Simulation summary

crystal; symmetry; system; method; remark; result
YScNi2Zn; Imm2; -; PBEsol; -; ΘD (elastic) 323.2 K
hexagonal NiIr3(11-20) surface; P-6m2, hexagonal; 6.7 Å film; PBEsol; -; vacuum work function 4.99 eV
Ca5MgS6; C2/m; -; r2SCAN; -; "a-axis lattice constant 6.885 Å; lattice parameter b 11.93 Å; unit-cell parameter c 6.882 Å; angle β between the conventional lattice vectors a and c 109.5 °"
tetragonal Pd4SrSi2(001) surface; P4_2/mnm, tetragonal; 5.6 Å film; HSE06; -; DOS within ~0.2 eV of EF 0.307 states/eV per atom
rhombohedral Zn5Cd3Se4Te4; R3m, rhombohedral; -; MACE-MPA-0+D3(BJ) (machine-learned potential); -; "arithmetic mean of the Voigt and Reuss shear moduli 15.68 GPa; VRH-averaged elastic modulus E 42.43 GPa; elastic stiffness c11 73.02 GPa; elastic stiffness c12 35.95 GPa; elastic stiffness c13 31.81 GPa; elastic stiffness c33 88.99 GPa"
stannite Ag2ZnSnS4; -; Be substituting for Ag, 1 in 8; r2SCAN; -; "a-axis lattice constant 5.547 Å; unit-cell parameter c 11.66 Å; mean dopant–neighbour distance over the 4 closest atoms 2.167 Å; change in average atomic volume -2.171 %"
tetragonal TiZr3N4; I4/mmm, tetragonal; P_N (next to 1 Ti and 5 Zr), 1 in 16; BEEF-vdW; -; substitutional energy 3.20 eV
tetragonal Pd5ZrAs; P4/mmm, tetragonal; Mo_Zr, 1 in 4; MACE-MPA-0 (machine-learned potential); -; substitutional energy 3.46 eV
tetragonal ZnRh2Mo; P4/mmm, tetragonal; neutral Rh_Zn, 32-atom cell; PBEsol; -; "average outward breathing displacement of the defect's nearest neighbours -0.014 Å; maximum host-atom displacement Δr_max 0.066 Å"
tetragonal Ag5Pt; P4/mmm, tetragonal; neutral V_Pt, 24-atom cell; r2SCAN; -; DOS within ~0.4 eV of EF 0.323 states/eV per atom
monoclinic ZnAg2SiO4; Pc, monoclinic; Ru_Ag (site 2 of 2), 25% Ru; PBEsol+DMFT; -; "largest persistent d-electron local moment in the paramagnet 2.896 μB; largest instantaneous d-shell magnetic moment 3.053 μB"
tetragonal AuGeAs2; I-42d, tetragonal; Cu_Au, 1 in 8; r2SCAN; -; DOS within ~0.4 eV of EF 0.404 states/eV per atom
Pt2NiCuAl6; Cm; -; r2SCAN+rVV10; -; formation energy from the elements -0.74 eV atom⁻¹
orthorhombic TaLu2YO7; Cmcm, orthorhombic; Cd_Lu, 1 in 8; HSE06; -; "calculated largest Eg near the Fermi energy 3.484 eV; calculated energy of the lowest unoccupied state relative to the highest occupied state 1.681 eV; total magnetization of the cell 1 μB; maximum local spin moment 0.747 μB"
tetragonal Mo3WGe5Si3; P4mm, tetragonal; neutral Ge_Si (next to 1 Ge, 1 Mo, 4 Si and 4 W), 48-atom cell, from the pure elements; r2SCAN; -; defect formation enthalpy ΔHf 0.69 eV
tetragonal GaNi4Ir2Si; P-4m2, tetragonal; Sn_Si, 1 in 4; r2SCAN+rVV10; -; "DOS within ~0.4 eV of EF 0.738 states/eV per atom; spin polarization P close to the Fermi level -49.23 %; total magnetization of the cell 10.36 μB; maximum local spin moment 0.791 μB"
monoclinic Ti2CrTe4; C2/m, monoclinic; -; HSE06; doubtful; magnetic moment per atom 0.28 μ_B/atom
trigonal Cu2AgSrSb2; P-3m1, trigonal; -; HISS; -; calculated bandgap energy 0.00 eV
L12 Pt3Co; -; Bi_Pt, 1 in 24; PBEsol; -; "DOS within ~0.4 eV of EF 1.298 states/eV per atom; spin polarization P close to the Fermi level -48.01 %; total magnetization of the cell 21.6 μB; maximum local spin moment 1.927 μB"
monoclinic Al3Ga2O8; C2/m, monoclinic; -; r2SCAN+D3(BJ); -; V/N 9.6 A^3/atom
orthorhombic InNiMg(100) surface; Pnma, orthorhombic; 4.3 Å film; PBEsol; doubtful; DOS within ~0.2 eV of EF 0.784 states/eV per atom
InGa3PSb3; P1; (010) surface, 4.3 Å film; HSE06; doubtful: it includes the strain energy of another functional's geometry; surface energy γ 0.37 J m-2
trigonal WTa2(10-11) surface; P-3m1, trigonal; 9.2 Å film; r2SCAN+SOC; -; surface energy γ 3.51 J m-2
monoclinic PtZr2Ge2(001) surface; C2/m, monoclinic; 17.4 Å film; vdW-DF-cx; doubtful: it includes the strain energy of another functional's geometry; surface energy γ 2.01 J m-2